monoclinic Ra(ClO2)2 (C2/m)
functional: r2SCAN
net spin moment: 0.0 μB/atom

tetragonal TlBC4N4 (I-4m2)
functional: r2SCAN
net spin moment: 0.0 μB/atom

orthorhombic Lu2Ir2Si (Immm)
functional: r2SCAN+rVV10
net spin moment: 0.0 μB/atom

Sc3RuC4 (Immm)
functional: r2SCANh
net spin moment: 0.0 μB/atom

KZnP (P-6m2)
functional: r2SCAN+rVV10
net spin moment: 0.0 μB/atom

cubic La2CuFeO6 (Fm-3m)
functional: r2SCAN+U
net spin moment: 0.3 μB/atom

orthorhombic Ta2O3(C2O4)2 (Cmmm)
functional: r2SCAN+rVV10
net spin moment: 0.0 μB/atom

Cs2AgInCl6 double perovskite
functional: r2SCAN+rVV10
net spin moment: 0.0 μB/atom

monoclinic CaHg2Cl4 (P2_1/c)
functional: r2SCAN+rVV10
net spin moment: 0.0 μB/atom

triclinic RbReO2Cl4 (P1)
functional: r2SCAN+rVV10
net spin moment: 0.0 μB/atom

cubic Rh2CdSn (Fm-3m)
functional: PBEsol
net spin moment: 0.0 μB/atom

cubic HgScF3 (Pm-3m)
functional: rev-vdW-DF2
net spin moment: 0.0 μB/atom